Calculated properties

Crystal	Symmetry	System	Theory	Remark	Result
gas-phase proton-transfer reaction SiHCl3 + CH3CH2OH → SiHCl2OCH2CH3 + HCl	-	-	transition-state theory with Eckart tunneling on CCSD(T)//ωB97X-D3(BJ)	the same calculation in ωB97M-V missed its lab check on rates; part of the path wasn't followed, so the barrier may be higher	log10 rate constant (cm3 molecule-1 s-1, 100 °C, high-P limit) -22.2; log10 rate constant (cm3 molecule-1 s-1, 200 °C, high-P limit) -20.7; log10 rate constant (cm3 molecule-1 s-1, 300 °C, high-P limit) -19.7; log10 rate constant (cm3 molecule-1 s-1, 400 °C, high-P limit) -19.0
transition state of the gas-phase oxygen transfer Ir(hfac)(CO) + N2O → IrO(hfac)(CO) + N2	-	triplet path; hfac: hexafluoroacetylacetonate	ωB97X-D3(BJ)	-	r(N–O) for the bond being broken 1.33 Å; MBO(N–O) for the breaking bond 1.10; length of the developing iridium–oxygen bond 2.16 Å; Mayer bond order of the incipient Ir···O bond 0.52
(-111)-oriented monoclinic ZrO2 after surface hydroxylation (4.5 × 10¹⁴ OH/cm² in bridging sites)	-	surface Zr atom (bonded to 2 H and 6 O; 1.7 Å below the adsorbate-free surface's top heavy atom) beside intact adsorbed SiH3(NiPr2), adsorbed at an areal density of 0.75/nm²	r2SCAN ΔSCF on r2SCAN+rVV10 geometries	its lab check passed, but had no case like this; its calibration, in a metal, may not carry over; a bond of the surface opens; less sure for a transition metal in a compound	EB(Zr 3d5/2) (adsorbate-free surface E_vac = 0, calibrated to one experimental line) 185.63 eV
cuprite dicopper oxide	-	substitutional N impurity at the O site next to a substitutional Zn impurity at the Cu site, most favourable atomic arrangement for each defect charge	HSE06	not checked against measurements	algebraically smallest eigenvalue of Pij, the elastic dipole tensor, in the 0 charge state (positive if the crystal expands) 0.5 eV; second-largest principal component of the elastic dipole tensor for charge state 0 (positive if the defect expands the lattice) 0.5 eV; P1 in the 0 charge state (elastic dipole principal values ordered P1 ≥ P2 ≥ P3, positive for dilatation of the crystal) 1.1 eV
bare wurtzite ZnO(10-10)	-	ordered monolayer of the sulfonic acid C10H5F17O3S (R-SO3H → RSO3* + H*, R = 1H,1H,2H,2H-perfluorodecyl, H* on a surface anion), packing density 2.39 molecules/nm², 2 per supercell	rev-vdW-DF2	this kind of calculation missed its lab check; such changes were mostly too negative	WF shift vs. uncoated substrate (flat-band vacuum-level step) 0.59 eV
HZO	P21, No. 4	substitutional Rh impurity at the Zr site, ordered alloy, chemical potentials referenced to the elemental phases	r2SCAN with HSE06 band edges	not checked against measurements	E_form (EF at midgap) 9.24 eV; favoured charge state with the Fermi energy at the middle of the band gap -1 e
corundum (aluminium oxide)	-	Ag interstitial defect, spin state with total moment 2 μB for defect charge +3 and 1 μB for defect charge +2	r2SCAN	the same atoms are lower as another defect; such barriers missed their lab check, and real ones can be far lower	height of the crossing point above the initial-state minimum in the configuration coordinate diagram, hole capture at q = +2 0.08 eV; non-radiative hole-capture barrier by Marcus theory, starting from charge state +2 0.08 eV
cobalt	P63/mmc, No. 194	kink in the densely packed steps, which alternate between type A and type B, on the (0001) facet, no reconstruction, from the (-1 3 -2 18) vicinal surface with 7.7 Å wide terraces and a kink-kink distance of 6.1 Å, average of A- and B-type steps	PBEsol	the same calculation in r2SCAN+rVV10 missed its lab check	E_kink 219 meV; average distance between independent, thermally generated kinks as estimated at 25 °C 610 nm; average distance between independent, thermally generated kinks as estimated at 200 °C 26 nm; average distance between independent, thermally generated kinks as estimated at 400 °C 5.6 nm